First-principles data

Compound  Symmetry  System  Functional  Remark  Result
zircon-type ZrSiO4  -  hydrogen–hydrogen defect pair (H_i–H_i), charge +1, spin 1/2, about C1 symmetry, nucleus: H with 1 O at 0.99 Å, part of the defect, 2.91 Å from the atom with the most spin  r²SCAN on HSE06 geometries  this charge is never the stable one  isotropic ¹H hyperfine coupling a 3.14 MHz; axial ¹H hyperfine coupling b (A∥ = a + 2b) 2.30 MHz; net spin on the atom (in its Voronoi cell) 0.002 electrons
A-lanthanum sesquioxide  -  aluminum–hydrogen defect pair (Al_La–H_i), charge 0, spin 1/2, about C1 symmetry, nucleus: H with 1 O at 0.98 Å and 3 La at 2.69 to 2.92 Å, part of the defect, 2.69 Å from the atom with the most spin  PBEsol on HSE06 geometries  this charge is never the stable one; the cell is far too small for this state  isotropic ¹H hyperfine coupling a 0.20 MHz; axial ¹H hyperfine coupling b (A∥ = a + 2b) 0.73 MHz; net spin on the atom (in its Voronoi cell) 0.003 electrons
wurtzite AlN  P63mc  Ca on Al's site next to interstitial H, charge -1, spin 1/2, about Cs symmetry, nucleus: H with 3 Al at 2.00 to 2.10 Å, 4 N at 2.13 to 2.29 Å and 1 Ca at 2.27 Å, part of the defect and with the most spin  DD-PBE0 on HSE06 geometries  this charge is never the stable one  isotropic ¹H hyperfine coupling a 1063 MHz; axial ¹H hyperfine coupling b (A∥ = a + 2b) 2.41 MHz; net spin on the atom (in its Voronoi cell) 0.504 electrons
ferroelectric orthorhombic hafnium(IV) oxide  -  tantalum–hydrogen defect pair (Ta_Hf–H_i), charge -1, spin 1/2, about C1 symmetry, nucleus: H with 1 Ta at 1.82 Å and 2 Hf at 2.02 to 2.44 Å, part of the defect, 1.82 Å from the atom with the most spin  HSE06  the electron may be partly the host's own  isotropic ¹H hyperfine coupling a -26.3 MHz; axial ¹H hyperfine coupling b (A∥ = a + 2b) 7.92 MHz; net spin on the atom (in its Voronoi cell) 0.048 electrons; net s spin on the atom (in its PAW sphere) -0.007 electrons; net p spin on the atom (in its PAW sphere) 0.001 electrons
monoclinic ZrO2  P21/c  Al on Zr's site next to interstitial H, charge -1, spin 1/2, about C1 symmetry, nucleus: H with 1 O at 0.97 Å, part of the defect, 2.6 Å from the atom with the most spin  r²SCAN on HSE06 geometries  this charge is never the stable one  isotropic ¹H hyperfine coupling a 3.09 MHz; axial ¹H hyperfine coupling b (A∥ = a + 2b) 1.90 MHz; net spin on the atom (in its Voronoi cell) 0.007 electrons
diamond (carbon)  -  magnesium–hydrogen defect pair (Mg_C–H_i), charge +1, spin 1, about C3v symmetry, nucleus: H with 1 C at 1.01 Å and 1 Mg at 1.58 Å, part of the defect, 2.22 Å from the atom with the most spin  r²SCAN on HSE06 geometries  -  isotropic ¹H hyperfine coupling a 1.77 MHz; axial ¹H hyperfine coupling b (A∥ = a + 2b) -0.06 MHz; net spin on the atom (in its Voronoi cell) 0.038 electrons
sapphire (aluminum(III) oxide)  -  gallium–hydrogen defect pair (Ga_Al–H_i), charge 0, spin 1/2, about C3 symmetry, nucleus: H with 1 Ga at 1.86 Å, 1 Al at 1.96 Å and 6 O at 2.02 to 2.07 Å, part of the defect and with the most spin  r²SCAN on HSE06 geometries  this charge is never the stable one  isotropic ¹H hyperfine coupling a 1403 MHz; axial ¹H hyperfine coupling b (A∥ = a + 2b) 8.20 MHz; net spin on the atom (in its Voronoi cell) 0.632 electrons
alpha-quartz germanium(IV) oxide  P3121, trigonal  vacancy–hydrogen defect pair (v_Ge–H_i), charge 0, spin 1/2, about C1 symmetry, nucleus: H with 1 O at 0.97 Å, part of the defect, 2.2 Å from the atom with the most spin  HSE06  -  isotropic ¹H hyperfine coupling a 0.34 MHz; axial ¹H hyperfine coupling b (A∥ = a + 2b) 6.03 MHz; net spin on the atom (in its Voronoi cell) -0.001 electrons
ordered Hf0.5Zr0.5O2  Pc, monoclinic  yttrium–hydrogen defect pair (Y_Hf–H_i), polar orthorhombic phase, Hf and Zr in alternate (001) planes, charge -1, spin 1/2, about C1 symmetry, nucleus: H with 1 O at 1.02 Å, 1 Y at 2.41 Å, 1 Hf at 2.42 Å and 1 Zr at 2.57 Å, part of the defect, 2.57 Å from the atom with the most spin  DD-PBE0 on HSE06 geometries  this charge is never the stable one  isotropic ¹H hyperfine coupling a 29.5 MHz; axial ¹H hyperfine coupling b (A∥ = a + 2b) 19.3 MHz; net spin on the atom (in its Voronoi cell) 0.229 electrons
monoclinic gallium sesquioxide  -  beryllium–hydrogen defect pair (Be_Ga–H_i), charge +1, spin 1/2, on the Ga site with 4 O at a mean 1.84 Å, about C1 symmetry, nucleus: H with 1 O at 0.97 Å, part of the defect, 3.14 Å from the atom with the most spin  PBEsol on HSE06 geometries  -  isotropic ¹H hyperfine coupling a -0.67 MHz; axial ¹H hyperfine coupling b (A∥ = a + 2b) 1.59 MHz; net spin on the atom (in its Voronoi cell) 0.001 electrons